Simulation summary

compound; symmetry; functional; onset of direct absorption at 1 per μm [eV]; theoretical onset above band gap [eV]; onset of direct absorption at 10 per μm [eV]; direct absorption at 589 nm [per μm]; efficiency of an ideal solar cell 0.5 μm thick by direct absorption [%]
triclinic C7H11NNiO8; P-1; r²SCAN+U+rVV10 shifted to the HSE06 gap; 4.47; 0.67; 4.87; 0.00; 0.0
tetragonal zinc thioaluminate (ZnAl2S4); P-42m; r²SCAN shifted to the HSE06 gap; 4.22; 0.15; 5.05; 0.00; 0.0
rhombohedral RbScGa2Cl6; R3; r²SCAN+rVV10 shifted to the HSE06 gap; 3.98; 0.03; 4.17; 0.00; 0.0
monoclinic K2BaZn2S4; C2/m; r²SCAN+rVV10 shifted to the HSE06 gap; 3.40; 0.30; 4.25; 0.00; 1.8